Simulation summary

* free-standing ZrO2 slab (parent phase: polar orthorhombic Pca21, orientation: (001), cation layers: 6), polar axis c, with 1 H2O taken up on each face per 27 Å² cell, faces named by its polarization as cut: one-shot HSE06 on r²SCAN+rVV10 orbitals and geometries (remark: not checked against measurements; the film left that phase as it relaxed, and what it became depends on the search) slab energy in excess of the bulk crystal and free H2O at 0 K, divided by the total area of both surfaces 0.389 J m-2
* a free-standing (001) film of 6 cation layers cut from polar orthorhombic (Pca21) Hf0.5Zr0.5O2, polar axis c, Hf and Zr in alternate planes, with 2 NH3 taken up on each face per 26 Å² cell, faces named by its polarization as cut: HSE06 on r²SCAN+rVV10 geometries (remark: not checked against measurements; the film left that phase as it relaxed, and what it became depends on the search) slab energy in excess of the bulk crystal and free NH3 at 0 K, divided by the total area of both surfaces 0.541 J m-2, relative energy (references: bulk monoclinic P21/c and free NH3, 0 K) 215.9 meV per cation